Simulation summary

We ran rVV10 on niobium disulfide (R-3m) (uniaxial strain ∥ [1-100]: +3%) and found that its density of states within about 0.2 eV of the Fermi level is 0.679 states/eV per atom, its mean Fermi velocity is 3.982 10⁵ m/s, its energy relative to the unstrained cell is 6.953 meV/atom and its uniaxial stress, positive in tension is 3.637 GPa.

We ran HSE06 hybrid DFT on GaNi$_5$Se$_2$ (I4/mmm) (ε$_{biax}$ = -1% in the (001) plane) and found that its density of states within about 0.2 eV of the Fermi level is 0.267 states/eV per atom.

When gold(II) sulfate (I-4) is calculated with r2SCAN meta-GGA (remark: doubtful: a missing or small moment may come from starting with too little spin, or none), the density of states within about 0.2 eV of the Fermi level is 0.680 states/eV per atom.

We ran DFT (PBEsol) on Cu$_3$FeS$_4$ (I-42m) and found that its density of states within about 0.2 eV of the Fermi level is 0.563 states/eV per atom, its spin polarisation near the Fermi level is 26.41 %, its shear modulus (Hill average) is 20.59 GPa, its Young's modulus (Hill average) is 57.35 GPa, its elastic constant C11 is 108.5 GPa and its elastic constant C12 is 83.61 GPa.

When Al$_4$Nb$_2$Sc (I4/mmm) is calculated with optB88-vdW, the density of states within about 0.2 eV of the Fermi level is 0.476 states/eV per atom.

We ran DFT (PBEsol) on BC$_2$Sc$_2$ (I4/mmm) (ε$_{biax}$ = +0.75% in the (001) plane) and found that its density of states within about 0.2 eV of the Fermi level is 0.372 states/eV per atom, its energy relative to the unstrained cell is 1.440 meV/atom and its mean in-plane stress, positive in tension is 2.712 GPa.

We ran rVV10 on IrNi$_3$Si$_4$Zr$_2$ (P-4m2) and found that its density of states within about 0.2 eV of the Fermi level is 0.409 states/eV per atom.

When rock-salt indium monotelluride (uniaxial strain ∥ [110]: -1%) is calculated with DFT-LDA, the density of states within about 0.2 eV of the Fermi level is 0.433 states/eV per atom, the mean Fermi velocity is 10.69 10⁵ m/s, the energy relative to the unstrained cell is 0.467 meV/atom and the uniaxial stress, positive in tension is -0.518 GPa.